r2SCAN gives Ti3WZn2 (P4/mmm) (on the lattice of Ti3WAl2) a resistivity from phonons at 300 K (in the basal plane) of 30.54 μΩ cm, a resistivity from phonons at 300 K (along c) of 89.96 μΩ cm, an electron-phonon coupling constant λ of 0.373 and an electrons' mean free path at 300 K of 4.057 nm.
r2SCAN predicts that LaCoGe3 (I4mm) has a resistivity from phonons at 300 K (in the basal plane) of 27.39 μΩ cm, a resistivity from phonons at 300 K (along c) of 23.72 μΩ cm, an electron-phonon coupling constant λ of 0.273 and an electrons' mean free path at 300 K of 8.547 nm.
r2SCAN predicts that intermetallic BaNiZn (P-6m2) has a resistivity from phonons at 300 K (in the basal plane) of 20.34 μΩ cm, a resistivity from phonons at 300 K (along c) of 31.72 μΩ cm, an electron-phonon coupling constant λ of 0.255 and an electrons' mean free path at 300 K of 9.973 nm.
r2SCAN gives TaAg2In (P4mm) a resistivity from phonons at 300 K (in the basal plane) of 14.56 μΩ cm, a resistivity from phonons at 300 K (along c) of 22.42 μΩ cm, an electron-phonon coupling constant λ of 0.285 and an electrons' mean free path at 300 K of 9.709 nm.
r2SCAN predicts that intermetallic HfIn2 (P4/mmm) (remark: doubtful: two programs disagree under PBEsol) has a resistivity from phonons at 300 K (in the basal plane) of 14.60 μΩ cm.
r2SCAN gives TaMo2W3 (P4/mmm) a resistivity from phonons at 300 K (in the basal plane) of 5.468 μΩ cm, a resistivity from phonons at 300 K (along c) of 5.992 μΩ cm, an electron-phonon coupling constant λ of 0.245 and an electrons' mean free path at 300 K of 18.98 nm.
r2SCAN predicts that ScPt2Ga (I-4m2) has a resistivity from phonons at 300 K (in the basal plane) of 17.54 μΩ cm, a resistivity from phonons at 300 K (along c) of 25.93 μΩ cm, an electron-phonon coupling constant λ of 0.401 and an electrons' mean free path at 300 K of 7.737 nm.
PBEsol gives the copper oxide Cu3O (P-31m) a resistivity from phonons at 300 K (in the basal plane) of 33.13 μΩ cm, a resistivity from phonons at 300 K (along c) of 18.29 μΩ cm, an electron-phonon coupling constant λ of 0.141 and an electrons' mean free path at 300 K of 10.70 nm.